Computed values

With DD-PBE0 on r2SCAN geometries, we obtain for an extra nickel atom in organosilicate glass (SiCOH) in which every Si bears one methyl group (charge state -1, EF at midgap, averaged over the lowest-energy site of each cell) (remark: not checked against measurements; the glass is a bond-switching model) an E_sol vs. isolated Ni atom of 1.94 eV.
With optB86b-vdW on r2SCAN geometries, we obtain for Sc replacing Si in TaSi₂ [P6₂22] (remark: not checked against measurements) a heat of solution of scandium (references: bulk Sc and bulk Si) of 1.16 eV.
With r2SCAN+rVV10 on r2SCAN geometries, we obtain for interstitial Y in amorphous SiOCN containing 11% H (charge state +1, EF at midgap, averaged over the lowest-energy site of each cell) (remark: not checked against measurements; the glass is a bond-switching model) a solution energy relative to bulk Y of -1.57 eV and an E_sol vs. isolated Y atom of -5.90 eV.
With optB86b-vdW on r2SCAN geometries, we obtain for Cr on Al's site in RhAl [Pm-3m] (remark: not checked against measurements) a heat of solution of chromium (references: bulk Cr and bulk Al) of 2.09 eV.
Calculations on W on Ni's site in Ni2Al3 [P-3m1] (rich limits set by the pure elements or spontaneous vacancies, ignoring other compounds) with PBEsol on r2SCAN geometries (remark: not checked against measurements) yield a W impurity formation energy in the Ni-rich limit, referenced to bulk W of 3.81 eV and a W impurity formation energy in the Al-rich limit, referenced to bulk W of 2.26 eV.
With RPBE on r2SCAN geometries, we obtain for Na at an interstitial site in VN [P-6m2] (remark: not checked against measurements; a structure wasn't relaxed in its final electronic state) a solution energy of Na relative to bulk Na of 11.55 eV.
Calculations on the bound P–vacancy pair, with the vacancy on the Ta site, in TaN [P-62m] (minimum-energy Ta site, P bound to 3 N, vacancy formation energy included, P precursor PH₃ liberating H₂, Ta referenced to the pure element) with r2SCAN+rVV10 on rescaled r2SCAN geometries (remark: not checked against measurements) yield a dissolution energy neglecting zero-point vibrations of 4.20 eV and an E_sol incl. r2SCAN ZPE of 4.03 eV.
Calculations on an Sn atom inserted into amorphous Si₂N₂O (charge state +2, EF at midgap, averaged over the lowest-energy site of each cell) with r2SCAN (remark: not checked against measurements; a learned potential made the glass; the guest binds to a flaw of the glass in some cells) yield a solution energy relative to bulk Sn of 2.91 eV and an E_sol vs. isolated Sn atom of -0.22 eV.
Calculations on Na on Si's site in RuSi [Pm-3m] (rich limits set by the pure elements or spontaneous vacancies, ignoring other compounds) with RPBE on r2SCAN geometries (remark: not checked against measurements; may not be converged with the cell's size) yield a Na impurity formation energy in the Ru-rich limit, referenced to bulk Na of 1.13 eV and a Na impurity formation energy in the Si-rich limit, referenced to bulk Na of 1.60 eV.
With RPBE on r2SCAN geometries, we obtain for Sc replacing Pd in Pd₂Si [P-62m] (most stable of the symmetry-inequivalent sites) (remark: not checked against measurements) a heat of solution of scandium (references: bulk Sc and bulk Pd) of -0.79 eV.
With PBEsol on r2SCAN geometries, we obtain for interstitial Nb in ZrC [Fm-3m] (remark: not checked against measurements) a solution energy of Nb relative to bulk Nb of 8.62 eV.
Calculations on an added V atom in a-Ta₂N (initially placed in the largest voids and relaxed, averaged over sites) with PBEsol on r2SCAN geometries (remark: not checked against measurements; a learned potential made the glass; the glass settled further at some sites) yield a solution energy relative to bulk V of -0.55 eV.